1. orthorhombic HfZrPd3Ag (Imm2): r²SCAN Zr–neighbour distance averaged over the 10 closest atoms 2.854 Å